{"compound": "Hf28.8Ta3.9O67.3 glass", "method": "r2SCAN+rVV10", "remark": "a learned potential made the glass", "density ρ [g/cm³]": 9.312, "elastic modulus [GPa]": 145.288, "average cation CN": 6.414, "bond length averaged over all bonds [angstrom]": 2.095, "formation energy relative to the pure elements [eV per atom]": -3.631}
{"compound": "IGTO glass (Sn:Ga:In = 73:17:10)", "method": "r2SCAN+rVV10", "remark": "a learned potential made the glass", "density ρ [g/cm³]": 6.306, "elastic modulus [GPa]": 119.250, "average cation CN": 5.665, "bond length averaged over all bonds [angstrom]": 2.054, "formation energy relative to the pure elements [eV per atom]": -1.769}